Within HSEsol+SOC, RhPtAs (No. 216) is found to have a calculated electronic band gap of 0.00 eV.